Calculated properties

Q: What does DFT-LDA give for a Bi substitutional on Pt (Bi_Pt) in fluorite-type platinum dialuminide (1 in 16)?
A: The mean density of states in a window of roughly ±0.4 eV centred on EF is 0.363 states/eV per atom.

Q: What does GGA-PBEsol give for Ga₃K₂NaTe₆ (C2/m, monoclinic)?
A: The mean density of states in a window of roughly ±0.4 eV centred on EF is 0.338 states/eV per atom.

Q: What does r²SCAN give for the (010) surface of RaMg2S3 (Immm) (10.4 Å film)?
A: The surface energy γ is 0.48 J m-2.

Task: estimate the HSE result for an Y substitutional on Sn (Y_Sn) in L12 Pd₃Sn (1 in 8) (remark: doubtful: it includes the strain energy of another functional's geometry).
Answer: substitution energy -1.57 eV

Task: estimate the r²SCAN-L result for SrCaAuZn (Amm2).
Answer: mean density of states in a window of roughly ±0.2 eV centred on EF 0.671 states/eV per atom and mean Fermi speed 4.176 10⁵ m/s

Task: estimate the r²SCAN result for neutral Fe on the Co site (Fe_Co) (site 1 of 2) in Co₆FeGe (P-6m2, hexagonal) (24-atom cell) (remark: doubtful: the cells may differ in a second way, such as a distortion that only some of them made, so their differences needn't come from the stated change).
Answer: avg. 1NN radial relaxation around the defect (+ outward, − inward) 0.019 Å and maximum host-atom displacement Δr_max 0.154 Å

Task: estimate the GGA-PBEsol result for a neutral vacant Ru site (Va_Ru) (site 1 of 2) in O₈Ru₃Ti (P2/m, monoclinic) (48-atom cell, from the pure elements).
Answer: formation energy E_f 2.75 eV

Task: estimate the GAM result for a thin (110)-oriented layer of Ag₃PtZn₄ (about 8 Å thick, with Au for the outermost Ag).
Answer: electron work function 4.43 eV

Q: What does DFT-LDA give for a (100)-oriented surface of MgPSn (P4/nmm, tetragonal) (4.4 Å film) (remark: doubtful)?
A: The mean density of states in a window of roughly ±0.2 eV centred on EF is 0.215 states/eV per atom.

Q: What does PET-OMAD-S (machine-learned potential) give for Ge₂NiSr₂ (C2/m, monoclinic)?
A: The cell volume per atom is 23.3 Å3/atom.

Task: estimate the r²SCAN result for the (100) surface of Yb3Co (Pnma) (14.3 Å film) (remark: doubtful).
Answer: mean density of states in a window of roughly ±0.2 eV centred on EF 7.314 states/eV per atom

Q: What does MACE-MPA-0 (machine-learned potential) give for AlSiTa₄ (I422, tetragonal) (remark: without LO-TO splitting)?
A: The highest phonon wavenumber at q = 0 (without LO–TO splitting) is 420 cm⁻¹.

Task: estimate the GGA-PBEsol result for a Mn substitutional on Fe (Mn_Fe) in langasite-type Fe₃O₁₄SbSi₂Sr₃ (1 in 6) (remark: not the ground state; doubtful: two programs disagree under PBEsol).
Answer: substitution energy -0.96 eV

Q: What does r²SCAN+SOC give for SrPt3Ga4 (P4/mmm)?
A: The formation energy per atom is -0.77 eV/atom.

Q: What does r²SCAN+D3(BJ) give for a (001)-oriented surface of CaV₂O₆ (calcium metavanadate) (C2/c, monoclinic) (8.3 Å film)?
A: The calculated VBM–CBM gap is 2.91 eV.

Q: What does MACE-MPA-0 (machine-learned potential) give for Ir₄Mo₅Ni₂W (Cm, monoclinic)?
A: The bulk modulus is 303 GPa.

Q: What does r²SCAN give for AgKSe (P4/nmm, tetragonal)?
A: The formation energy per atom is -0.80 eV/atom.

Q: What does GGA-PBEsol give for a (001)-oriented surface of NdP₅ (P2₁/m, monoclinic) (5.2 Å film)?
A: The net magnetization is 0.50 Bohr magnetons per atom.

Task: estimate the DFT-LDA result for AuBa₃ (R-3m, rhombohedral).
Answer: cell volume per atom 43.9 Å3/atom

Task: estimate the rVV10 result for Al substituting for Ge in Sn3GeSe4 (Pm) (1 in 4).
Answer: average of the 3 shortest interatomic distances from the doping site 2.470 Å and volume change per atom 0.272 %

Q: What does GGA-PBEsol give for a neutral vacant Rh site (Va_Rh) (site 1 of 5) in FeRh₁₄V (P4/mmm, tetragonal) (32-atom cell, from the pure elements)?
A: The formation energy E_f is 2.12 eV.

Task: estimate the r²SCAN+D3(BJ)-ATM result for a N substitutional on O (N_O) in CaIrO₆Sr₃ (R-3c, rhombohedral) (1 in 24) (remark: doubtful: the cells may differ in a second way, such as a distortion that only some of them made, so their differences needn't come from the stated change).
Answer: calculated largest spacing between adjacent energy levels near the Fermi level 1.738 eV and calculated energy gap between occupied and unoccupied states 0.184 eV

Q: What does HSE give for a neutral Sr vacancy (site 2 of 2) in Sr3NbAl2O9 (P-3m1) (45-atom cell, from the pure elements) (remark: doubtful: it includes the strain energy of another functional's geometry)?
A: The formation energy E_f is 10.46 eV.

Q: What does r²SCAN give for an Au substitutional on Be (Au_Be) (site 1 of 2) in Be₂MgTe₃ (Cc, monoclinic) (1 in 12)?
A: The substitution energy is 1.56 eV.